First-principles data

Task: estimate the r2SCAN shifted to the HSE06 gap result for K2RuCl2F4 in C2/m.
Answer: index of refraction at 589 nm for light polarized 9° from the c-axis 1.57, refractive index n for 589 nm light polarised nearly normal to the b–c plane 1.57 and nb(589 nm) 1.78

Task: estimate the r2SCAN shifted to the HSE06 gap result for Ba1 F6 K1 La1 in No. 174.
Answer: ordinary refractive index at 589 nm 1.53 and nc(589 nm) 1.54